Calculations on tetragonal Sr3BN3 (space group P4/mmm) (temperature: 300) with derived from AMSET without the carriers' screening of phonons (r²SCAN's bands fitted to HSE06's, with spin-orbit coupling), and from the phonons' Boltzmann equation (r²SCAN) yield a figure of merit zT at 900 K and optimal electron doping, with κl scaled from its 300 K value of 0.14. Calculations on the (10-12) surface of LaCu2BS4 (space group P3121) with r2SCAN yield a surface energy of 0.69 J/m². Calculations on orthorhombic Mg2SnO4 (space group Cmmm) with r2SCAN yield a cell volume per atom of 11.6 A^3/atom. With r2SCAN, we obtain for trigonal ScZr2N3 (space group P-3m1) a logarithmic moment ω_log of the Eliashberg spectral function at the r2SCAN level of 32.1 meV, a r2SCAN London penetration depth λL in the clean limit of 42 nm, an intrinsic coherence length ξ0 from r²SCAN of 81 nm, a r2SCAN superconducting gap anisotropy on the Fermi surface of 48 % and an electron–phonon coupling constant times mean square phonon energy in r2SCAN of 1124 meV². Calculations on cubic Sc3Se4 (space group Pm-3m) with r²SCAN+rVV10 yield a calculated bandgap energy of 0.00 eV. With Boltzmann equation in r²SCAN, we obtain for rhombohedral Gd3LuGe4O14 (space group R-3m) (temperature: 300) an average phonon linewidth-to-frequency ratio at 300 K from the Boltzmann transport equation with r2SCAN of 2.86 % and a relative coherence contribution to the lattice thermal conductivity at 300 K (BTE, r2SCAN) of 15.92 %. With r²SCAN+rVV10, we obtain for Zn4Sb2Te3 (space group P21212) a calculated bandgap energy of 1.11 eV. With r²SCAN+D4, we obtain for rhombohedral LiAgS (space group R-3m) a calculated bandgap energy of 1.24 eV. Calculations on rhombohedral ZnInSbTe (space group R3m) (temperature: 300) with Boltzmann equation in PET-MAD, on a structure that the potential relaxed and DFT didn't yield an orientationally averaged κph at T = 300 K from the BTE with MLIP force constants of 8.74 W/m-K, a highest principal lattice thermal conductivity at 300 K from the Peierls–Boltzmann equation with a machine-learned force field of 8.80 W/m-K, a κL along the lowest-κ direction at 300 K (MLIP, BTE) of 8.71 W/m-K, a ratio of largest to smallest principal lattice thermal conductivity at 300 K from the phonon Boltzmann equation with a machine-learnt potential of 1.01, a directionally averaged lattice thermal conductivity κL of the isotopically pure crystal at 300 K from the phonon BTE with an ML potential of 8.85 W/m-K and a mean ratio of phonon linewidth to phonon frequency at 300 K from the Boltzmann equation with MLIP force constants of 1.30 %. Calculations on the (01-13) surface of ScNb2N2H (space group P-3m1) with r2SCAN yield a surface energy of 2.35 J/m². Calculations on the (101) surface plane of tetragonal SiTe2 (space group I-42d) with r²SCAN+rVV10 yield a surface energy of 0.50 J/m². With r2SCAN, we obtain for orthorhombic CaCuPt2O6 (space group Cmmm) a fully quasi-harmonic mean linear thermal expansivity at T = 300 K computed with r2SCAN of 5.3 ppm/K, a fraction of the positive contribution to thermal expansion canceled by modes with negative Grüneisen parameters at 300 K (r2SCAN) of 0.00 % and a r2SCAN-calculated κph/CLTE at T = 300 K of 7.42 MW/m.